Simulation summary

crystal, symmetry, theory, mean distance from the Te site to its first shell of neighbours [Å]
BiSbTe3, #12, PBE+D3(BJ), 3.094
GaInTe3, #12, r²SCAN, 2.855
Ni5Te8, C2/m, GGA-PBE, 2.627
AlGaTe3, #8, GGA-PBEsol, 2.751
Ga2Te3 (gallium(III) telluride), #9, GGA-PBE, 2.678
Ti2FeTe3Se, #8, GGA-PBEsol, 2.725
TaNbTe5, Pm, GGA-PBE, 2.778
MnPTe3, #12, rev-vdW-DF2, 2.589
La4O3Te3, #10, GGA-PBEsol, 3.192
Rh6ScC2Te2, #6, GGA-PBEsol, 2.640